First-principles data

We ran r2SCAN+rVV10 on Sc_Al at the 180° (112̄0) domain wall in wurtzite AlN (the armchair inversion boundary, charge 0, one defect per 107 Å² of wall) and found that its shortest bond length of Sc at its most favorable position at the domain wall is 2.01 Å, its Sc Bader charge at the energetically favoured wall site is 1.88 e, its shortest scandium bond in the energetically preferred domain is 2.04 Å and its QB(Sc), lower-energy domain is 1.88 e.
When Sc_Ga at the 180° (101̄0) domain wall in wurtzite GaN (the zigzag inversion boundary IDB*, charge 0, one defect per 99 Å² of wall) is calculated with r2SCAN+rVV10, the shortest bond length of Sc at its most favorable position at the domain wall is 2.04 Å, the Sc Bader charge at the energetically favoured wall site is 1.89 e, the shortest scandium bond in the energetically preferred domain is 2.05 Å and the QB(Sc), lower-energy domain is 1.90 e.